We ran r2SCAN on Sr3Mg2Ag2P4 (space group P-3m1) and found that its electron effective mass is 0.45 m_e.
We ran HSE06 on Na2SrSe2 (space group P-3m1) (ε_biax = -1% in the (11-20) plane) and found that its electron effective mass is 0.24 m_e.
We ran TASK on C4H10N4O2 (space group P-1) (at 4 GPa) (remark: doubtful) and found that its electron effective mass is 2.58 m_e.
When Ba2Ag2ZnO2Se2 (space group I4/mmm) is calculated with r2SCAN, the electron effective mass is 0.16 m_e.
When LuAgS2 (space group I41md) is calculated with HSE06, the electron effective mass is 0.27 m_e.
We ran LAK on SeO3 (space group P-421c) (under 6 GPa) and found that its electron effective mass is 0.51 m_e.
When Na2InBiI6 (space group R3) (ε_biax = +1% in the (0001) plane) is calculated with LDA (remark: doubtful), the electron effective mass is 0.62 m_e.
When Ag3P11 (space group Cm) (at 3 GPa) is calculated with r2SCAN, the electron effective mass is 0.48 m_e.
When S (space group Pnnm) (ε_biax = -1.5% in the (001) plane) is calculated with r2SCAN+D3(BJ), the electron effective mass is 0.88 m_e.
When ordered Hf0.5Zr0.25Ti0.25O2 (space group C2/m) is calculated with PBEsol (remark: doubtful), the electron effective mass is 1.05 m_e.
We ran r2SCAN on CsRbCu6Se4 (space group Cm) and found that its electron effective mass is 0.20 m_e.
When C6H10Cl4N4Sn (space group P-1) is calculated with rVV10 (remark: doubtful), the electron effective mass is 2.94 m_e.
When B2PN (space group Pm) is calculated with GFN1-xTB (tight binding) (remark: doubtful), the electron effective mass is 0.77 m_e.
We ran PBEsol on Li3VO4 (space group I-42m) (remark: doubtful) and found that its electron effective mass is 4.41 m_e.
When KBa2BiO5 (space group Immm) is calculated with PBEsol, the electron effective mass is 0.72 m_e.
We ran r2SCAN on CuRhSnSe4 (space group Imma) and found that its electron effective mass is 0.33 m_e.
When La3CuZrS7 (space group P63) ((10-10) biaxial strain, ε∥ = +2.4%, ε⊥ = 0) is calculated with r2SCAN, the electron effective mass is 0.90 m_e.
We ran r2SCAN+D3(BJ) on C8H18N2Se4 (space group C2/m) and found that its electron effective mass is 1.43 m_e.
When VS2H (space group R3m) is calculated with r2SCAN+D3(BJ), the electron effective mass is 0.96 m_e.
We ran HSE06+D3 on BrI (space group Cmcm) (-1% biaxial strain in the (001) plane) and found that its electron effective mass is 0.73 m_e.
We ran rVV10 on C12H6S6 (space group C2/c) (in the C12H6Se6 lattice) and found that its electron effective mass is 2.95 m_e.
When urea (CH4N2O) (space group P-421m) (under 2 GPa) is calculated with rVV10, the electron effective mass is 0.73 m_e.
When Ca2ZnO3 (space group P-3m1) is calculated with PBEsol+D3(BJ), the electron effective mass is 0.38 m_e.
We ran PBEsol on ordered Mg0.5Zn0.5S0.75Te0.25 (space group R3m) and found that its electron effective mass is 0.17 m_e.